First-principles data

When In on As's site near the interface of HfO2 on In-terminated InAs(001) (1.1 Å into the InAs from interface 2, the lower cation-terminated (001) face of InAs against HfO2, at a site bonded to 4 In) is calculated with HISS (remark: one site in one model; one charge is only metastable; the same calculation in HSE06 missed its lab check), the defect transition level (0/-1) above E_V of InAs is 0.73 eV and the defect transition level (-1/-2) above E_V of InAs is 0.87 eV.
We ran TASK on an In dangling bond (backed by two As and two O) with Si in place of the In near the interface of Al2O3 on In-terminated InAs(001) (1.0 Å beneath interface 1 in InAs, upper cation-terminated (001) InAs–Al2O3 interface) (remark: one site in one model; one charge is only metastable; the same calculation in HSE06 missed its lab check) and found that its defect transition level (+2/+1) above E_V of InAs is 1.16 eV.